Computed values

## Mg2Y3Sc (P4/mmm), (101) surface, 7.0 Å film
LDA results
N(E) within ~0.2 eV of EF: 1.556 states/eV per atom

## Cs₂ThI₆ (P-3m1), (10-10) surface plane, slab thickness = 21.7 Å
HISS+SOC results
calculated lowest direct band-gap energy E_dir: 4.238 eV

## WMo2O6 (P42/mnm), (100) surface, 7.4 Å film
HSE results
N(E) within ~0.2 eV of EF: 0.250 states/eV per atom

## Pd₃Au₂In₂ (R-3m), Hg dopant on an Au site, site fraction 1/8
r2SCAN+rVV10 results
N(E) within ~0.4 eV of EF: 0.330 states/eV per atom

## ordered Hf₀.₅Zr₀.₅TiAs (I4mm), (100) surface plane, slab thickness = 7.5 Å
HSE results
calculated electronic band gap: 0.00 eV

## Pd₆AgZn₂ (Fmmm)
PET-OMAD-S (machine-learned potential) results
modulus of rigidity (Hill average): 50.42 GPa
VRH-averaged elastic modulus E: 137.6 GPa
Poisson's ratio (Hill): 0.364
vL (polycrystal): 4.586 km/s
aggregate shear-wave velocity VS: 2.119 km/s
θD from elastic constants: 292.0 K

## Ba2LaTaO6 (R-3), Pt substituting for Ta, 1 in 4
WC results
total magnetization of the cell: 1 μ_B
highest spin moment of any atom: 0.401 μ_B

## BeZn₃SeS₃ (R3m)
OFR2 results
calculated electronic band gap: 2.57 eV

## Ac₂SiBr₂ (P-3m1), two-dimensional crystal, thickness of 3 layers
rVV10 results
VBM depth below vacuum: 4.77 eV

## Sc₃GaAl₂N₆ (Cm)
r²SCAN results
formation energy from the elements: -1.57 eV/atom

## Ag₂CuInS₄ (I-4), neutral Ag vacancy (site 2 of 2), 32-atom supercell
r2SCAN-L results
N(E) within ~0.4 eV of EF: 0.724 states/eV per atom

## Zn₂WO₄ (C2/c), Ag dopant on a Zn site, site fraction 1/8
SCAN+rVV10 results
remark: doubtful: it includes the strain energy of another functional's geometry
substitution energy E_sub: 1.11 eV

## La₃GeS₂ (P-3m1), Si dopant on a Ge site, site fraction 1/4
r²SCAN results
N(E) within ~0.4 eV of EF: 0.427 states/eV per atom

## PdNiGe (P31m)
r²SCAN results
N(E) within ~0.4 eV of EF: 0.302 states/eV per atom

## VWPd4 (P4/mmm), (101) surface, 10.6 Å film
r²SCAN results
remark: doubtful
electron work function: 4.47 eV

## In₅Ga₂P₂As₅ (Cm), Cd dopant on an In site (site 1 of 5), site fraction 1/20
GGA-PBEsol results
calculated HOMO-LUMO energy gap ΔEHL: 0.000 eV